Simulation summary

ordered InP0.25As0.75 in Pmm2, orthorhombic, +3.6% biaxial strain parallel to (001), zero out-of-plane strain | DFT (PBE) | total energy per atom referenced to zero strain 23.70 meV atom⁻¹ | average of the two in-plane principal stresses (tension taken as positive) 3.410 GPa
δ2-molybdenum mononitride, +2.25% biaxial strain parallel to (0001), zero out-of-plane strain | SevenNet-0 (machine-learned potential) | total energy per atom referenced to zero strain 22.07 meV atom⁻¹ | average of the two in-plane principal stresses (tension taken as positive) 14.94 GPa
Al3AsGa3P5 in P1, triclinic, under +4.5% shear between [100] and [001] | DFT (PBE) | total energy per atom referenced to zero strain 8.073 meV atom⁻¹ | shear stress σ_s 2.708 GPa
zinc-blende InP in F-43m, -4.5% biaxial strain in the (001) plane, other dimensions held | Vashishta (force field) | total energy per atom referenced to zero strain 58.67 meV atom⁻¹ | average of the two in-plane principal stresses (tension taken as positive) -9.279 GPa
ordered Ga0.5Al0.5As in P3m1, trigonal, +3.6% biaxial strain parallel to (0001), zero out-of-plane strain | DFT (r2SCAN) | total energy per atom referenced to zero strain 31.62 meV atom⁻¹ | average of the two in-plane principal stresses (tension taken as positive) 5.765 GPa | hole conductivity effective mass (directional harmonic mean) 0.221 m₀
Al5Cu2Ni3 in P4/mmm, tetragonal, ε_[110] = -3%, uniaxial | DFT (PBEsol) (remark: doubtful) | total energy per atom referenced to zero strain 6.524 meV atom⁻¹
B3Ca3LiMgN6 in R-3m, rhombohedral, +3.6% biaxial strain parallel to (0001), zero out-of-plane strain | BLYP | total energy per atom referenced to zero strain 20.83 meV atom⁻¹ | average of the two in-plane principal stresses (tension taken as positive) 6.684 GPa
aluminium nitride, +1.6% biaxial strain parallel to (10-10), zero out-of-plane strain | CHGNet 0.3.0+D3(BJ) (machine-learned potential) | total energy per atom referenced to zero strain 6.923 meV atom⁻¹ | average of the two in-plane principal stresses (tension taken as positive) 6.891 GPa
ordered Sn0.5Si0.5O2 in Cmmm, orthorhombic, ε_biax = -1.5% in the (010) plane | DFT (PBEsol) | total energy per atom referenced to zero strain 11.09 meV atom⁻¹ | average of the two in-plane principal stresses (tension taken as positive) -11.77 GPa
ordered Na0.5Li0.5SbF6 in R-3m, rhombohedral, ε_biax = +1.6% in the (10-10) plane | DFT (PBE) | total energy per atom referenced to zero strain 0.506 meV atom⁻¹ | average of the two in-plane principal stresses (tension taken as positive) 0.555 GPa
β-quartz silicon(IV) oxide, ε_biax = -0.8% in the (0001) plane | PET-OMAD-S (machine-learned potential) | total energy per atom referenced to zero strain 0.752 meV atom⁻¹ | average of the two in-plane principal stresses (tension taken as positive) -1.079 GPa
Co2Cu in P-3m1, -1% biaxial strain in the (0001) plane | MACE-MPA-0 (machine-learned potential) | total energy per atom referenced to zero strain 3.000 meV atom⁻¹ | average of the two in-plane principal stresses (tension taken as positive) -4.367 GPa
AsCa3Sb in Pmm2, orthorhombic, ε_biax = +1% in the (001) plane | PET-OMAD-S (machine-learned potential) | total energy per atom referenced to zero strain 1.382 meV atom⁻¹ | average of the two in-plane principal stresses (tension taken as positive) 0.622 GPa
CuNi2 in I4/mmm, tetragonal, ε_biax = +1% in the (001) plane | MACE-MPA-0 (machine-learned potential) | total energy per atom referenced to zero strain 1.340 meV atom⁻¹ | average of the two in-plane principal stresses (tension taken as positive) 1.846 GPa
InN3Sc2 in Immm, orthorhombic, under +4.5% shear between [100] and [010] | PET-OMAD-S (machine-learned potential) | total energy per atom referenced to zero strain 9.874 meV atom⁻¹ | shear stress σ_s 6.053 GPa
Si2C3 in I-4m2, +1.8% shear strain between [110] and [001] | GFN1-xTB (tight binding) | total energy per atom referenced to zero strain 2.005 meV atom⁻¹ | shear stress σ_s 3.556 GPa